Calculations on orthorhombic La2PdIn3 (#25) with DFT-r2SCAN yield a field gradient Vzz (Pd) of 16.0 ×10²¹ V/m², a field gradient's asymmetry (Pd) of 0.19, a quadrupole coupling size (Pd) of 256 MHz and a highest NQR line (Pd) of 76.2 MHz.
With r2SCAN+rVV10, we obtain for CsNpSeS (P-3m1) a field gradient Vzz (Cs) of -14.7 ×10²¹ V/m², a field gradient's asymmetry (Cs) of 0.00, a quadrupole coupling size (Cs) of 1.22 MHz, a highest NQR line (Cs) of 0.261 MHz, a field gradient Vzz (Se) of 2.13 ×10²¹ V/m² and a field gradient's asymmetry (Se) of 0.00.
Calculations on NiInTeO6 (P42nm) with r2SCAN+U yield a field gradient Vzz (Ni) of -9.33 ×10²¹ V/m², a field gradient's asymmetry (Ni) of 0.07, a quadrupole coupling size (Ni) of 36.5 MHz, a highest NQR line (Ni) of 18.3 MHz, a field gradient Vzz (In) of -7.13 ×10²¹ V/m² and a field gradient's asymmetry (In) of 0.28.
Calculations on triclinic K2LiIF6 (#2) with DFT-r2SCAN yield a field gradient Vzz (K) of -2.33 ×10²¹ V/m², a field gradient's asymmetry (K) of 0.61, a quadrupole coupling size (K) of 3.39 MHz, a highest NQR line (K) of 1.80 MHz, a field gradient Vzz (Li) of -0.54 ×10²¹ V/m² and a field gradient's asymmetry (Li) of 0.34.
Calculations on tetragonal BaCu5AuP2 (#123) with DFT-r2SCAN yield a field gradient Vzz (Ba) of -4.63 ×10²¹ V/m², a field gradient's asymmetry (Ba) of 0.00, a quadrupole coupling size (Ba) of 26.4 MHz, a highest NQR line (Ba) of 13.2 MHz, a field gradient Vzz (P) of 4.26 ×10²¹ V/m² and a field gradient's asymmetry (P) of 0.00.
With r2SCAN+rVV10, we obtain for hexagonal Ba2Cu2SbP (#187) a field gradient Vzz (Ba) of -5.77 ×10²¹ V/m², a field gradient's asymmetry (Ba) of 0.00, a quadrupole coupling size (Ba) of 32.9 MHz, a highest NQR line (Ba) of 16.5 MHz, a field gradient Vzz (Sb) of -4.01 ×10²¹ V/m² and a field gradient's asymmetry (Sb) of 0.00.
Calculations on tetragonal CaRu2B2 (#139) with DFT-r2SCAN yield a field gradient Vzz (Ca) of -4.84 ×10²¹ V/m², a field gradient's asymmetry (Ca) of 0.00, a quadrupole coupling size (Ca) of 4.78 MHz, a highest NQR line (Ca) of 1.02 MHz, a field gradient Vzz (Ru) of 16.9 ×10²¹ V/m² and a field gradient's asymmetry (Ru) of 0.00.
Calculations on trigonal Rb3KCd2H8 (#164) with DFT-r2SCAN yield a field gradient Vzz (K) of -1.21 ×10²¹ V/m², a field gradient's asymmetry (K) of 0.00, a quadrupole coupling size (K) of 1.76 MHz, a highest NQR line (K) of 0.882 MHz, a field gradient Vzz (Cd) of -6.93 ×10²¹ V/m² and a field gradient's asymmetry (Cd) of 0.00.
With r2SCAN+rVV10, we obtain for orthorhombic AgAlTeSe (#24) a field gradient Vzz (Ag) of 3.78 ×10²¹ V/m², a field gradient's asymmetry (Ag) of 0.42, a field gradient Vzz (Al) of -0.166 ×10²¹ V/m², a field gradient's asymmetry (Al) of 0.87, a quadrupole coupling size (Al) of 0.587 MHz and a highest NQR line (Al) of 0.158 MHz.
With DFT-r2SCAN, we obtain for CaRh2In2 (P4/mbm) a field gradient Vzz (Ca) of 5.59 ×10²¹ V/m², a field gradient's asymmetry (Ca) of 0.00, a quadrupole coupling size (Ca) of 5.51 MHz, a highest NQR line (Ca) of 1.18 MHz, a field gradient Vzz (Rh) of -6.39 ×10²¹ V/m² and a field gradient's asymmetry (Rh) of 0.00.
Calculations on tetragonal potassium uranate (#139) with DFT-r2SCAN yield a field gradient Vzz (K) of -1.44 ×10²¹ V/m², a field gradient's asymmetry (K) of 0.00, a quadrupole coupling size (K) of 2.10 MHz, a highest NQR line (K) of 1.05 MHz, a field gradient Vzz (U) of 39.7 ×10²¹ V/m² and a field gradient's asymmetry (U) of 0.00.
Calculations on Y2ZnGa3 (P3m1) with DFT-r2SCAN yield a field gradient Vzz (Zn) of 7.22 ×10²¹ V/m², a field gradient's asymmetry (Zn) of 0.00, a quadrupole coupling size (Zn) of 21.3 MHz and a highest NQR line (Zn) of 6.39 MHz.